Simulation summary

With WC, we obtain for alpha-cesium fluorosulfite (space group Pnma, No. 62) (-3% biaxial strain in the (001) plane, other dimensions held) (remark: doubtful: the k-points may have missed a band edge, or a crossing of bands) a CBM effective mass of 3.64 mₑ.
Calculations on ordered Ge2.5Sn0.5N4 (space group Pm, No. 6) (+1% biaxial strain in the (100) plane) with GGA-PBE yield a theoretical minimum vertical band gap of 1.204 eV.
With GGA-PBEsol, we obtain for a two-dimensional crystal of SnMoS2Se2 a work function Φ of 5.4 eV.
With r²SCAN, we obtain for zircon-type lutetium orthovanadate a largest atomic spin magnetic moment of 0.000 μ_B.
Calculations on cubic BTO with GGA-PBEsol yield a K_0 of 178 GPa. In experiments on it, the bulk modulus is 200 GPa (cubic perovskite).
With MACE-MPA-0 (machine-learned potential), we obtain for Pb3SnHf2O9 (space group P4/mmm, No. 123) a formation energy per atom of -2.3 eV per atom.
Calculations on Sc2Ge2Te5 (space group P-3m1, No. 164) (-1% biaxial strain in the (0001) plane) with rev-vdW-DF2 yield a strain energy E_s of 1.452 meV/atom and an average in-plane stress (σ_xx + σ_yy)/2 (tensile > 0) of -0.840 GPa.
With r²SCAN, we obtain for MoAl (space group Cmmm, No. 65) (+3% uniaxial strain along [100]) (remark: doubtful) an average Fermi velocity of 6.346 10⁵ m/s and a strain energy E_s of 8.039 meV/atom.
With GGA-PBE, we obtain for ordered Ga0.5Al0.5As0.5Sb0.5 (space group P3m1, No. 156) (-1.6% biaxial strain in the (0001) plane) a volume per atom of 26 A^3/atom.
With PBE+D3(BJ), we obtain for TiMo2PtS8 (space group P3m1) (+2% biaxial strain in the (0001) plane) an electronic density of states near the Fermi level (within about 0.4 eV) of 0.324 states/eV per atom, a strain energy E_s of 8.389 meV/atom and an average in-plane stress (σ_xx + σ_yy)/2 (tensile > 0) of 3.795 GPa.
With PET-OMAD-S (machine-learned potential), we obtain for PbHfO2S (space group P4/mmm, No. 123) (at 10 GPa) a volume per atom of 16 A^3/atom.
Calculations on a sheet of SnAsSe3 (+4.8% uniaxial strain in its plane, at right angles to a shortest lattice vector, other dimensions held) with HSE03 yield a theoretical band gap of 0.9 eV.
With HSE06@PBE, we obtain for 1T-HfS2 (space group P-3m1) (+1% uniaxial strain along [1-100]) a theoretical minimum vertical band gap of 2.801 eV.
Calculations on MoSiC2 (space group P-4m2, No. 115) (+3% biaxial strain in the (001) plane) with r²SCAN yield an electronic density of states near the Fermi level (within about 0.2 eV) of 0.655 states/eV per atom, an average Fermi velocity of 3.933 10⁵ m/s and an average in-plane stress (σ_xx + σ_yy)/2 (tensile > 0) of 7.964 GPa.
With r2SCAN+D3(BJ), we obtain for MoTaSe2Te2 (space group P3m1, No. 156) an electronic density of states near the Fermi level (within about 0.2 eV) of 0.485 states/eV per atom.
With PET-MAD-S 1.6 (machine-learned potential), we obtain for YGa2AlN4 (space group I-4m2, No. 119) a softest optical mode frequency at q = 0 (negative if unstable) of -257.9 cm⁻¹.